DFT results

r2SCAN+D4 predicts that W2O5Cl2 (Fmm2) has a heat of formation of -2.04 eV atom⁻¹. r²SCAN predicts that Os2ZrAl (Fm-3m, cubic) has a heat of formation of -0.49 eV atom⁻¹. r²SCAN gives Cu5Ga3S7 (Cm, monoclinic) (no spin) a heat of formation of -0.56 eV atom⁻¹. r²SCAN predicts that ThCuAu2 (Pmmn, orthorhombic) has a heat of formation of -0.50 eV atom⁻¹. r2SCAN+rVV10 predicts that germanium disulfide (P42/nmc, tetragonal) has a heat of formation of -0.37 eV atom⁻¹. In experiments on GeS2 (phase not stated), the formation enthalpy is -125.4 kJ/mol (298 K). r²SCAN gives Pb4PtTi3O12 (I4mm, tetragonal) a heat of formation of -2.10 eV atom⁻¹. r²SCAN gives SmGa2Al2 (I4/mmm) a heat of formation of -0.49 eV atom⁻¹. r2SCAN+rVV10 predicts that KSi2(NH)(NH2)N2 (P21, monoclinic) has a heat of formation of -0.84 eV atom⁻¹. r²SCAN gives Ti5Ta2C2N6 (P1, triclinic) a heat of formation of -1.50 eV atom⁻¹. r2SCAN+rVV10 predicts that TlZnGaS4 (I-4, tetragonal) has a heat of formation of -0.64 eV atom⁻¹. r²SCAN predicts that TbIrSb (F-43m) has a heat of formation of -0.94 eV atom⁻¹. r2SCAN+rVV10 gives potassium trichlorostannate (P212121, orthorhombic) a heat of formation of -1.67 eV atom⁻¹. r²SCAN gives Nb5SiSb2 (I4/mcm, tetragonal) a heat of formation of -0.45 eV atom⁻¹. r2SCAN+rVV10 predicts that BaP3 (C2/m) has a heat of formation of -0.85 eV atom⁻¹. r2SCAN+rVV10 gives ordered As2Te0.5Se2.5 (P21, monoclinic) a heat of formation of -0.12 eV atom⁻¹. r²SCAN predicts that LaNi4In (F-43m, cubic) has a heat of formation of -0.26 eV atom⁻¹. r²SCAN predicts that Be4Al5B11O28 (P1) has a heat of formation of -2.84 eV atom⁻¹. r²SCAN gives gallium arsenate (Cmmm, orthorhombic) a heat of formation of -1.61 eV atom⁻¹. When GaAsO4 (P3121) is measured, the formation enthalpy is -240.6 kcal/mol (298 K). r²SCAN gives Ni2OsIr2 (C2/m, monoclinic) a heat of formation of 0.04 eV atom⁻¹. r²SCAN gives Na2Pt2O3 (P41212) a heat of formation of -0.94 eV atom⁻¹. r2SCAN+D4 gives α-titanium nitride iodide a heat of formation of -1.40 eV atom⁻¹. r²SCAN predicts that ordered Cs0.5Li0.5LuO2 (P63mc, hexagonal) has a heat of formation of -2.97 eV atom⁻¹. r²SCAN predicts that ThHfAs (I4/mmm, tetragonal) has a heat of formation of -0.91 eV atom⁻¹. r²SCAN predicts that RbGaO (I-4m2, tetragonal) has a heat of formation of -1.14 eV atom⁻¹. r2SCAN+rVV10 predicts that KMgH2F (P4/mmm, tetragonal) has a heat of formation of -1.44 eV atom⁻¹. r²SCAN predicts that Tl2SrTa2O7 (I4/mmm, tetragonal) has a heat of formation of -2.66 eV atom⁻¹. r²SCAN gives La3RuIn (Pm-3m, cubic) a heat of formation of -0.42 eV atom⁻¹. r2SCAN+rVV10 predicts that Tl2O2(CO3) (Cmcm, orthorhombic) has a heat of formation of -1.02 eV atom⁻¹. GGA-PBE predicts that CsRu2P2 (I4/mmm, tetragonal) has a heat of formation of -0.64 eV atom⁻¹. GGA-PBEsol gives OsZn4 (P-3m1, trigonal) a heat of formation of 0.13 eV atom⁻¹. GGA-PBE predicts that NbRh5 (P-62m, hexagonal) has a heat of formation of -0.32 eV atom⁻¹. GGA-PBEsol gives tetragonal neodymium vanadate a heat of formation of -3.04 eV atom⁻¹.